Calculated properties

According to r2SCAN+rVV10, monoclinic BaSn2O3 (C2/m) has a monolayer ionization potential of 5.66 eV, a monolayer electron affinity χ of 3.17 eV, a vertical distance between the top and bottom atoms of a layer of 5.50 Å, an interlayer distance in the bulk crystal of 7.74 Å and a closest interlayer contact distance of 3.21 Å. At the r2SCAN+rVV10 level, monoclinic CrVS4 (C2) shows an E_hull of 70 meV/atom, an atomization energy per atom of 4.41 eV/atom and a density of 3.46 g cm⁻³. At the r2SCAN with HSE06 band edges level, a H interstitial defect in cubic Cu6SnWSe8 (F-43m) (in the growth environment that most promotes this defect) shows a ΔHf (EF = E_VBM + Eg/2) of 1.39 eV. At the r2SCAN+U level, the (10-11) face of O3-sodium chromite (outermost layer a half layer of Na, subsurface O) shows an occupied surface-state energy relative to the VBM of 0.37 eV, an unoccupied surface-state position below the conduction band edge of 0.76 eV and a mean tensile surface stress (τ11 + τ22)/2 of 0.7 N/m. At the DD-RSH-CAM level, a H interstitial defect in tetragonal ordered MgTe0.5Se0.5 (I-42d) shows an E(+/-) - E_VBM of 2.03 eV and an E_CBM - E(+/-) of 1.99 eV. According to r2SCAN meta-GGA, the (001) face of tetragonal Fe7Ir (P4/mmm) (outermost layer 2 Fe, subsurface FeIr) has a work function Φ of 3.56 eV. According to HSE06 hybrid DFT, the (110) face of triclinic NbVF6 (P-1) (outermost layer F, subsurface F and F, from the bulk band edges) has an electron affinity of 3.79 eV. According to r2SCAN meta-GGA, the (001) face of monoclinic tristrontium tungstate (P2_1/c) (outermost layer O, subsurface O and SrW, from the bulk band edges) has an IP of 5.61 eV. At the HSE06 hybrid DFT level, As on Ho's site in HoAsO4 (I41/amd) (remark: further charges may be stable; 4f levels left out) shows an E(2+/+) - E_VBM of 0.63 eV, an E_CBM - E(2+/+) of 5.44 eV, an E(+/0) - E_VBM of 0.87 eV and an E_CBM - E(+/0) of 5.21 eV. According to r2SCAN with HSE06 band edges, Dy incorporated on the Ca sublattice in orthorhombic calcium zirconate (Pnma) (in the growth environment that most promotes this defect) (remark: further charges may be stable) has a ΔHf (EF = E_VBM + Eg/2) of -1.67 eV. According to HSE06 hybrid DFT, the (100) surface of Gd4GeO8 (Pnma) (ending in 2 O over Gd and Ge, from the bulk band edges) has an IP of 6.41 eV. According to r2SCAN meta-GGA, the (100) face of pyrochlore Lu2Ru2O7 (outermost layer a half layer of Lu2Ru2, subsurface O) has a γ_surf of 2.18 J m⁻². At the r2SCAN with HSE06 band edges level, a P antisite on the In site in CuPt-type In0.5Ga0.5P (in the growth environment that most promotes this defect) (remark: further charges may be stable) shows a ΔHf (EF = E_VBM + Eg/2) of 1.24 eV. At the r2SCAN+rVV10 with HSE06 band edges level, a Zn antisite on the Sb site in trigonal SrZn2Sb2 (P-3m1) (in the growth environment that most promotes this defect) shows a defect formation energy at the valence band maximum (q = +1) of 1.93 eV, a defect formation energy at the valence band maximum (q = 0) of 2.04 eV, a defect formation energy at the valence band maximum (q = -1) of 2.24 eV and a defect formation energy at the valence band maximum (q = -2) of 2.81 eV. According to r2SCAN meta-GGA, the (100) surface of Sm3InS6 (Pnnm) (ending in half a plane of S over S) has an average surface energy of the two slab faces of 0.74 J m⁻², an occupied surface-state energy relative to the VBM of 0.33 eV and a mean tensile surface stress τ (in-plane average) of 1.6 N/m. At the r2SCAN meta-GGA level, the (100) face of tetragonal RuIrO4 (I4_1md) (outermost layer O, subsurface RuIrO2) shows a mean tensile surface stress (τ11 + τ22)/2 of 1.0 N/m.